DFT results

r2SCAN+rVV10 gives Zr3NbTe8 in R-3m a reflectance (λ = 450 nm) of 29 %, a reflectance (λ = 550 nm) of 25 %, a reflectance (λ = 633 nm) of 33 % and a reflectance (λ = 650 nm) of 36 %.

r2SCAN+U+rVV10 gives TlMnBrCl2 in P4/mmm a nearest-neighbour Mn–Cl distance of 2.48 Å, a nearest-neighbour Mn–Br distance of 2.67 Å and a nearest-neighbour Tl–Br distance of 3.51 Å.

r²SCAN predicts that Sc3Ru3AsP2 in P-62m has a magnitude of the Ru quadrupole coupling constant of 28.6 MHz, a position of the highest-frequency peak in the ruthenium NQR spectrum of 8.56 MHz, an arsenic electric field gradient (Vzz) of -3.71 ×10²¹ V/m², a (Vxx − Vyy)/Vzz at the As site of 0.00, a magnitude of the As quadrupole coupling constant of 27.9 MHz and a position of the highest-frequency peak in the arsenic NQR spectrum of 14.0 MHz.

r²SCAN gives MoRhP in Pnma a phosphorus electric field gradient (Vzz) of -3.13 ×10²¹ V/m² and a (Vxx − Vyy)/Vzz at the P site of 0.84.

r2SCAN+rVV10 gives C14H18N2O5Zn in C2/c a bulk-to-shear modulus ratio of 2.70, a longitudinal wave speed cL of 5.19 km/s, a transverse elastic wave velocity vt of 2.58 km/s, an average sound velocity of 2.90 km/s, a T_Debye of 433 K and a minimum phonon thermal conductivity of 1.4 W/(m·K).

HSE gives MgFe4(PO4)4 in P-1 a magnitude of the largest Fe magnetic moment within atomic spheres of 3.91 μB and a magnitude of the largest O magnetic moment within atomic spheres of 0.11 μB.

r²SCAN predicts that NdPt2Ge2 in I4/mmm has a N(EF) of 0.50 per eV per atom.

r2SCAN+rVV10 gives CsKPdS2 in Imm2 an energy above hull (E_hull) of 31 meV/atom, a cohesive energy of 3.52 eV/atom and a crystal density of 4.29 g/cc.

r²SCAN predicts that BaCeTcN4 in P2_1/m has an occupation n_4d per Tc atom of 4.5, a normalized first moment of the occupied Tc 4d projected density of states about the VBM of -5.89 eV, an occupation n_2p per N atom of 4.0 and a normalized first moment of the occupied N 2p projected density of states about the VBM of -3.85 eV.

r²SCAN predicts that Sr3Ag2Au in Cmmm has a nearest-neighbour Sr–Au distance of 3.28 Å and a nearest-neighbour Sr–Ag distance of 3.34 Å.

r²SCAN gives Ir3PdSn4 in P2/m a reflectance (λ = 450 nm) of 48 %, a reflectance (λ = 550 nm) of 55 %, a reflectance (λ = 633 nm) of 58 % and a reflectance (λ = 650 nm) of 58 %.

r²SCAN gives NaCa2IO6 in P21/c a stiffness matrix element C46 of -1.8 GPa.

r²SCAN predicts that SrIrGaAl3 in Pmma has a Fermi-level DOS including spin-orbit effects of 0.27 per eV per atom.

r²SCAN predicts that Y2Pt3InAl4 in P-4m2 has a hyperbolic bandwidth of 0.00 eV and an average interband dielectric loss factor ε″ over the 800–2500 nm band of 33.

r²SCAN predicts that SrIr2Al9 in I4_1/amd has a bulk modulus B of 114 GPa.

r2SCAN with spin–orbit coupling gives C11H10N2O5S in P-1 a valence-band spin splitting of 0.00 meV, a valence-band spin-splitting coefficient α of 0.00 eV Å, a CB spin splitting of 0.00 meV and a spin-splitting coefficient αCB of 0.00 eV Å.

r²SCAN predicts that KNaHfS3 in C2/m has a V/N of 22.9 Å³/atom.

r²SCAN gives Ba3Pd4Sn2 in C2/m an interband imaginary permittivity ε″ at 0.5 eV of 49, an interband imaginary permittivity ε″ at 0.75 eV of 24, an interband imaginary permittivity ε″ at 1 eV of 22, an interband imaginary permittivity ε″ at 1.25 eV of 21, an interband imaginary permittivity ε″ at 1.5 eV of 13 and an interband imaginary permittivity ε″ at 2 eV of 12.

r2SCAN+U gives Li6Co2OF11 in P1 an effective DOS Nv (T = 300 K) of 1.1e+21 per cm³, an energy separation to the next valence band of the same spin of 0.16 eV and a depth of the opposite-spin valence-band top below the VBM of 0.12 eV.

r²SCAN predicts that CaYAgSe2S in Cmcm has a mh* along c of 0.59 m_e, an a-axis hole effective mass of 1.0 m_e and a hole effective mass along the b axis of 1.2 m_e.

r2SCAN+rVV10 predicts that C13H14FIN2 in P-1 has a splitting of the top two valence bands of 0.10 eV.

r2SCAN+U+rVV10 predicts that Mn2I5Br in Pm has a formation enthalpy of -0.57 eV/atom.

r²SCAN predicts that BaAgAuZn in R3m has a ρλ along the worst axis of 28.2 ×10⁻¹⁶ Ω m².

r²SCAN predicts that La4CoSi in P-1 (remark: metallic, and in good metals electrons carry most of the heat) has a bulk-to-shear modulus ratio of 2.69, a longitudinal wave speed cL of 3.03 km/s, a transverse elastic wave velocity vt of 1.51 km/s, an average sound velocity of 1.69 km/s, a T_Debye of 163 K and a minimum phonon thermal conductivity of 0.35 W/(m·K).

r²SCAN gives CaMg5Pt2 in Immm a 400–700 nm absorption cross section per volume of a sphere in water in the small-particle limit of 27 μm²/μm³ and a 700–1350 nm absorption cross section per volume of a sphere in water in the small-particle limit of 4.0 μm²/μm³.

r2SCAN+rVV10 predicts that In2Sn2Se5 in C2/m has a splitting of the top two valence bands of 1.34 eV.

r2SCAN+rVV10 predicts that La6Ge2SbTe3 in C2/m has a rigidity modulus of 33.9 GPa, an elastic modulus (E) of 85.3 GPa, a ν of 0.26, a crystal density of 6.19 g/cc, a modulus of hydrostatic compression of 58.4 GPa and a universal anisotropy of 1.4.

r2SCAN+rVV10 gives C26H24Cl2CoN8O10S2 in P-1 an occupation n_3p per Cl atom of 1.4 and a normalized first moment of the occupied Cl 3p projected density of states about the VBM of -8.63 eV.

r²SCAN predicts that Ba3SnTa2O9 in P-3m1 has a theoretical smallest same-k valence-to-conduction gap with SOC of 1.78 eV.

r²SCAN gives SrAu4ZnIn in I-4m2 an occupation n_5p per In atom of 2.7 and a mean energy of the filled indium 5p states measured from the Fermi level of -3.94 eV.

r²SCAN gives Ba2Mg4ZnIn3 in P-4m2 a N(EF) of 0.64 per eV per atom.

r²SCAN gives Mo2AlC MAX phase a CIELAB lightness of 73, a CIELAB a* of 14, a CIE 1976 b* coordinate of 8 and a C* value in CIELAB color space of 16.